Within PBE+D2, In3As2Sb (Cm) (remark: doubtful: it includes the strain energy of another functional's geometry) is found to have an energy relative to the Cm order with 50% unlike pairs of 5.808 meV/atom.
MgCdZnO3 (P1) (P1 order with 53% unlike pairs) was studied in PBEsol, where its energy relative to the Cm order with 50% unlike pairs equals -3.265 meV/atom.
Within r2SCAN+D3(BJ), ordered WS0.75Se1.25 (Cm, monoclinic) (55% unlike-species pairs, Cm ordering) is found to have an energy relative to the Cm order with 50% unlike pairs of -0.537 meV/atom.
Within LDA, AsIn3P2 (Cm, monoclinic) (39% unlike-species pairs, Cm ordering) (remark: doubtful: it includes the strain energy of another functional's geometry) is found to have an energy relative to the Cm order with 50% unlike pairs of 1.474 meV/atom.
Within PBEsol+D3, SSeSn (Cm, monoclinic) (42% unlike-species pairs, Cm ordering) (remark: doubtful: it includes the strain energy of another functional's geometry) is found to have an energy relative to the Cm order with 50% unlike pairs of 0.600 meV/atom.
Within optB88-vdW, Ga2InN3 (Cm, monoclinic) (44% unlike-species pairs, Cm ordering) (remark: doubtful: it includes the strain energy of another functional's geometry) is found to have an energy relative to the Cm order with 50% unlike pairs of 19.15 meV/atom.
Ga5Al3N8 (Cm) (Cm order with 58% unlike pairs) was studied in PBEsol, where its energy relative to the Cm order with 50% unlike pairs equals -1.809 meV/atom.
ordered Sn0.1875Si0.3125Ge0.5 (Cm, monoclinic) (29% unlike-species pairs, Cm ordering) was studied in GFN1-xTB (tight binding), where its energy relative to the Cm order with 50% unlike pairs equals 20.13 meV/atom.